{"formula": "an O vacancy with added 2 Cl near the interface of amorphous SiO2 on amorphous InGaZnO4", "case": "1.3 Å into the amorphous InGaZnO4 from interface 1", "xc": "TASK", "remark": "one site in one model; the glass itself may hold the carrier; includes a wider rearrangement of the stack; its depth differs with its charge; the same calculation in HSE06 missed its lab check", "transition level above valence band of amorphous InGaZnO4 (+2/0) [eV]": 0.69}
{"formula": "O_i near the a-Al2O3/a-InGaZnO4 interface", "case": "in a-InGaZnO4, 3.0 Å from interface 2, bonded to 1 In, 1 O and 1 Zn for q = 0, to 1 Al, 2 In and 1 Zn for q = -2", "xc": "HSE06", "remark": "one site in one model; a metastable level; includes a wider rearrangement of the stack; not converged with the cell's size; its depth differs with its charge; this method missed its lab check", "transition level above valence band of amorphous InGaZnO4 (-1/-2) [eV]": 1.09, "transition level below conduction band of amorphous InGaZnO4 (-1/-2) [eV]": 1.54, "transition level above valence band of amorphous Al2O3 (-1/-2) [eV]": 0.99, "transition level below conduction band of amorphous Al2O3 (-1/-2) [eV]": 4.45}
{"formula": "C on O's site with added H near the interface of amorphous HfO2 on amorphous InGaZnO4", "case": "1.0 Å into the amorphous InGaZnO4 from interface 2", "xc": "HSE06", "remark": "one site in one model; one charge is only metastable; this method missed its lab check", "transition level above valence band of amorphous InGaZnO4 (+1/0) [eV]": 4.19}